At the DFT-r2SCAN level, RhPt2Cu (space group P4/mmm) shows a plasma frequency of 6.37 eV, an RMS Fermi velocity of 5.49 ×10⁵ m/s, a ρλ of 7.09 ×10⁻¹⁶ Ω m², a plasma frequency along the direction where it is lowest of 6.22 eV, a highest plasma frequency ω_p in any direction of 6.44 eV and a ρ_0λ along the best axis of 7.03 ×10⁻¹⁶ Ω m². According to DFT-r2SCAN, Ag₂CaZn (space group No. 62) has a plasma frequency of 4.71 eV, an RMS Fermi velocity of 6.39 ×10⁵ m/s, a ρλ of 15.0 ×10⁻¹⁶ Ω m², a plasma frequency along the direction where it is lowest of 3.91 eV, a highest plasma frequency ω_p in any direction of 5.90 eV and a ρ_0λ along the best axis of 10.2 ×10⁻¹⁶ Ω m². At the DFT-r2SCAN level, Ag₃Ca₂MgSn₄ (space group No. 115) shows a plasma frequency of 4.42 eV, an RMS Fermi velocity of 7.73 ×10⁵ m/s, a ρλ of 20.5 ×10⁻¹⁶ Ω m², a plasma frequency along the direction where it is lowest of 1.87 eV, a highest plasma frequency ω_p in any direction of 5.25 eV and a ρ_0λ along the best axis of 14.7 ×10⁻¹⁶ Ω m². According to DFT-r2SCAN, AlAu₄MgMn₂ (space group No. 123) has a plasma frequency of 5.63 eV, an RMS Fermi velocity of 8.13 ×10⁵ m/s, a ρλ of 13.5 ×10⁻¹⁶ Ω m², a plasma frequency along the direction where it is lowest of 3.88 eV, a highest plasma frequency ω_p in any direction of 6.33 eV and a ρ_0λ along the best axis of 10.9 ×10⁻¹⁶ Ω m². At the DFT-r2SCAN level, Cr₂P (dichromium phosphide) (space group No. 189) shows a plasma frequency of 3.01 eV, an RMS Fermi velocity of 2.83 ×10⁵ m/s, a ρλ of 18.2 ×10⁻¹⁶ Ω m², a plasma frequency along the direction where it is lowest of 1.73 eV, a highest plasma frequency ω_p in any direction of 4.61 eV and a ρ_0λ along the best axis of 8.97 ×10⁻¹⁶ Ω m². According to DFT-r2SCAN, Pt₂ScZr₃ (space group No. 26) has a plasma frequency of 2.65 eV, an RMS Fermi velocity of 3.44 ×10⁵ m/s, a ρλ of 25.8 ×10⁻¹⁶ Ω m², a plasma frequency along the direction where it is lowest of 2.03 eV, a highest plasma frequency ω_p in any direction of 3.52 eV and a ρ_0λ along the best axis of 15.1 ×10⁻¹⁶ Ω m². At the DFT-r2SCAN level, Ga₂InLa₆ (space group No. 71) shows a plasma frequency of 1.12 eV, an RMS Fermi velocity of 1.36 ×10⁵ m/s, a ρλ of 58.9 ×10⁻¹⁶ Ω m², a plasma frequency along the direction where it is lowest of 1.04 eV, a highest plasma frequency ω_p in any direction of 1.23 eV and a ρ_0λ along the best axis of 51.6 ×10⁻¹⁶ Ω m². At the DFT-r2SCAN level, NbTiZr₆ (space group No. 139) shows a plasma frequency of 3.91 eV, an RMS Fermi velocity of 3.03 ×10⁵ m/s, a ρλ of 10.7 ×10⁻¹⁶ Ω m², a plasma frequency along the direction where it is lowest of 2.79 eV, a highest plasma frequency ω_p in any direction of 4.36 eV and a ρ_0λ along the best axis of 8.53 ×10⁻¹⁶ Ω m². According to DFT-r2SCAN, BaGe₄Pd₄ (space group No. 87) has a plasma frequency of 3.14 eV, an RMS Fermi velocity of 4.96 ×10⁵ m/s, a ρλ of 26.9 ×10⁻¹⁶ Ω m², a plasma frequency along the direction where it is lowest of 2.72 eV, a highest plasma frequency ω_p in any direction of 3.33 eV and a ρ_0λ along the best axis of 24.8 ×10⁻¹⁶ Ω m². According to DFT-r2SCAN, GaSnTi₆ (space group No. 200) has a plasma frequency of 2.79 eV, an RMS Fermi velocity of 2.45 ×10⁵ m/s, a ρλ of 16.9 ×10⁻¹⁶ Ω m² and a current spin polarisation P of 22 %. At the r2SCAN+rVV10 level, BaSb₃ (space group No. 12) shows a plasma frequency of 1.63 eV, an RMS Fermi velocity of 5.49 ×10⁵ m/s, a ρλ of 107 ×10⁻¹⁶ Ω m², a plasma frequency along the direction where it is lowest of 0.91 eV, a highest plasma frequency ω_p in any direction of 2.22 eV and a ρ_0λ along the best axis of 61.6 ×10⁻¹⁶ Ω m². According to DFT-r2SCAN, NbPt₁₂Y₃ (space group No. 123) has a plasma frequency of 3.39 eV, an RMS Fermi velocity of 4.19 ×10⁵ m/s, a ρλ of 20.7 ×10⁻¹⁶ Ω m², a plasma frequency along the direction where it is lowest of 3.36 eV, a highest plasma frequency ω_p in any direction of 3.41 eV and a ρ_0λ along the best axis of 20.2 ×10⁻¹⁶ Ω m².